crystal; symmetry; system; functional; E_vac − E_VBM [eV]
Ti2La2SiO9 (0 1 0); C2/m; outermost layer Ti (out of TiO4), subsurface 4 O (out of TiO4) and O, from the bulk band edges; r2SCAN meta-GGA; 6.97
Sn2TiO4 (1 1 1); P42/mbc; outermost layer O, subsurface O (out of SnO), Sn (out of SnO) and Sn, from the bulk band edges; r2SCAN meta-GGA; 4.99